Calculated properties

At the GGA-PBE level, YScN2 (C2) shows an incompressibility of 174 GPa.
At the GGA-PBE level, TiAs(11-20) surface (P6_3/mmc) (5.5 Å slab) shows a mean NN distance of 2.468 Å, a z_max − z_min of the slab's atomic positions of 4.073 Å and a shortest interatomic distance d_min of 2.425 Å.
According to LDA, BiLiO3(11-20) surface (R-3c) (5.4 Å slab) (remark: doubtful: it includes the strain energy of another functional's geometry) has a surface energy γ of 1.28 J/m2.
According to LDA, Al2O3(11-20) surface (R3m) (4.5 Å slab) has an ionization potential (IP) of 6.76 eV.
At the LAK level, half-Heusler SnAuMg shows a density of states N(E) averaged over approximately EF ± 0.4 eV of 0.342 states/eV per atom.
At the GGA-PBE level, ZnPd4Mn (P2_1/m) (remark: not the ground state) shows a cell length a of 5.434 Å, a length of lattice vector b of 4.150 Å and a unit-cell edge length c of 7.972 Å.
At the GGA-PBEsol level, ScAuO2(10-10) surface (P6_3/mmc) (13.9 Å slab) shows an ionization potential (IP) of 5.15 eV.
According to Stillinger-Weber (force field), Zn4Cd6S6Te3Se (P1) has an incompressibility of 66 GPa.
According to MACE-MPA-0 (machine-learned potential), a sheet of TiSeTe (R3m) (1L) (remark: doubtful: it includes the strain energy of another functional's geometry) has a formation energy of -0.84 eV per atom.
At the PET-OMat-S (machine-learned potential) level, rock salt NaBr(001) surface (9.1 Å slab) shows a surface energy γ of 0.11 J/m2. Measurements on it find a surface energy of 0.178 J/m² ((001) face, extrapolated to 0 K, cleavage or contact angle).
According to GGA-PBE, HfTiCN(11-20) surface (R3m) (9.4 Å slab) (remark: doubtful: it includes the strain energy of another functional's geometry) has a surface energy γ of 3.11 J/m2.
According to GGA-PBE, nitrogen at the phosphorus position (NP) (site 4 of 6) in AlGa2In3P6 (Cm) (1 out of 18) has a cell length a of 14.88 Å, a length of lattice vector b of 4.002 Å, a unit-cell edge length c of 9.573 Å, a doped-site bond distance d_avg, averaged over the 4 nearest neighbours of 2.197 Å and a ΔV_atom/V_atom of -2.801 %.
At the LDA level, Bi4Pt4ScY3 (P-43m) shows an alloy formation enthalpy from the F-43m parent compounds YPtBi and ScPtBi of 6.089 meV per atom.
At the GGA-PBEsol level, Cd4S2TeSe (I-42m) shows a formation energy of -0.52 eV per atom.
At the LDA level, GeSb2STe3 (R3m) shows an elastic stiffness c44 of 40.86 GPa and a VRH Poisson's ratio of 0.248.
According to HSE, TiS2(110) surface (I-42d) (9.6 Å slab) (remark: doubtful: the cells may differ in a second way, such as a distortion that only some of them made, so their differences needn't come from the stated change) has a calculated bandgap of 2.10 eV. Experimentally, bulk TiS2 (1T, P-3m1) has a band gap of 0.17 eV.
According to GGA-PBE, antimony at the silicon position (SbSi) (next to 4 Si) in SnSi3 (P-6m2) (1 out of 24) has a cell length a of 4.091 Å, a unit-cell edge length c of 13.44 Å, a doped-site bond distance d_avg, averaged over the 4 nearest neighbours of 2.651 Å and a ΔV_atom/V_atom of 1.831 %.
At the GGA-PBEsol level, RhK2F6(10-10) surface (P-3m1) (4.9 Å slab) shows a density of states N(E) averaged over approximately EF ± 0.2 eV of 0.798 states/eV per atom, a spin polarization P close to the Fermi level of -97.75 % and a highest spin magnetic moment among all atomic sites of 0.527 μ_B.
According to r²SCAN, indium at the germanium position (InGe) in Sc2Ge2Te5 (P-3m1) (1 out of 8) (remark: doubtful: it includes the strain energy of another functional's geometry) has a substitution energy of -0.55 eV.
According to GGA-PBEsol, CuAl (P-6m2) has a density of states N(E) averaged over approximately EF ± 0.2 eV of 0.232 states/eV per atom and an avg. Fermi velocity vF of 8.574 10⁵ m/s.
At the GGA-PBEsol level, neutral hydrogen in an interstitial position (H_i) in NaCl-type TlBr (32 atoms/cell) shows a maximum change in position of a host atom of 0.426 Å.
According to SevenNet-l3i5+D3(BJ) (machine-learned potential), a sheet of LuNbS6 (Pm) (1 layer) has a formation energy of -1.07 eV per atom.
At the GGA-PBEsol level, Mo2W (I4/mmm) shows a cell length a of 3.136 Å, a unit-cell edge length c of 9.420 Å, a density of 13.47 g/cm^3, a mean NN distance of 2.717 Å and a shortest interatomic distance d_min of 2.717 Å.
According to rSCAN, a sheet of NbSTe (R3m) (1L) (remark: doubtful) has an E_vac − EF of 5.06 eV.